Crystal	Symmetry	Theory	Result
CaAu	Cmcm	DFT (r2SCAN)	mean Bader charge (Ca) 1.40 e; mean Bader charge (Au) -1.40 e
Sr2MgGa	Fm-3m	DFT (r2SCAN)	mean Bader charge (Sr) 1.20 e; mean Bader charge (Mg) -0.61 e; mean Bader charge (Ga) -1.80 e
Na2SrTa2O7	I4/mmm	DFT (r2SCAN)	mean Bader charge (Na) 0.90 e; mean Bader charge (Sr) 1.64 e; mean Bader charge (Ta) 3.00 e; mean Bader charge (O) -1.35 e
cadmium sulfide	Pmmn	r2SCAN+rVV10	mean Bader charge (Cd) 0.94 e; mean Bader charge (S) -0.94 e
RbAlTi2O6	C2/c	DFT (r2SCAN)	mean Bader charge (Rb) 0.87 e; mean Bader charge (Al) 2.57 e; mean Bader charge (Ti) 2.30 e; mean Bader charge (O) -1.34 e
Sr2Mn2P2N	C2/m	DFT (r2SCAN)	mean Bader charge (Sr) 1.44 e; mean Bader charge (Mn) 0.89 e; mean Bader charge (P) -1.50 e; mean Bader charge (N) -1.66 e
LiBiGe2O6	C2/c	DFT (r2SCAN)	mean Bader charge (Li) 0.91 e; mean Bader charge (Bi) 2.02 e; mean Bader charge (Ge) 2.50 e; mean Bader charge (O) -1.32 e
VCo2Ga3	P4/mmm	DFT (r2SCAN)	mean Bader charge (V) 0.63 e; mean Bader charge (Co) -0.32 e; mean Bader charge (Ga) 0.00 e
Ba8AgAs5	I-4	r2SCAN+rVV10	mean Bader charge (Ba) 1.25 e; mean Bader charge (Ag) -0.85 e; mean Bader charge (As) -1.84 e
YZr9O20	P1	DFT (r2SCAN)	mean Bader charge (Y) 2.26 e; mean Bader charge (Zr) 2.69 e; mean Bader charge (O) -1.32 e
Fr2NaMo3F12	R-3m	r2SCAN+U	mean Bader charge (Fr) 0.96 e; mean Bader charge (Na) 0.91 e; mean Bader charge (Mo) 2.18 e; mean Bader charge (F) -0.78 e
Ti5SnSi2	I4/mcm	DFT (r2SCAN)	mean Bader charge (Ti) 1.07 e; mean Bader charge (Sn) -1.86 e; mean Bader charge (Si) -1.74 e
NbWIr2	P4/mmm	DFT (r2SCAN)	mean Bader charge (Nb) 1.35 e; mean Bader charge (W) 0.74 e; mean Bader charge (Ir) -1.04 e
NaLi3TiS4	P-43m	DFT (r2SCAN)	mean Bader charge (Na) 0.89 e; mean Bader charge (Li) 0.88 e; mean Bader charge (Ti) 1.76 e; mean Bader charge (S) -1.32 e
La3Ru4Ga4	I-43m	DFT (r2SCAN)	mean Bader charge (La) 1.40 e; mean Bader charge (Ru) -0.80 e; mean Bader charge (Ga) -0.25 e
MgIrZnSi	P63mc	DFT (r2SCAN)	mean Bader charge (Mg) 1.62 e; mean Bader charge (Ir) -2.63 e; mean Bader charge (Zn) 0.13 e; mean Bader charge (Si) 0.88 e